With G0W0 with spin-orbit coupling, we obtain for InAsO3 in Pnma, no. 62 a calculated bandgap of 3.88 eV.
Calculations on BaPtSi3 in I4mm with r2SCAN meta-GGA yield a calculated bandgap of 0.00 eV. As measured, it has a band gap of 0 eV (BaNiSn3 type, a metal, no gap).
With r2SCAN meta-GGA, we obtain for Ti11Sc5BiPbO32 in Cm, no. 8 a calculated bandgap of 2.35 eV.
With HSE06 hybrid DFT, we obtain for BiGaO3 in R3c a calculated bandgap of 4.30 eV.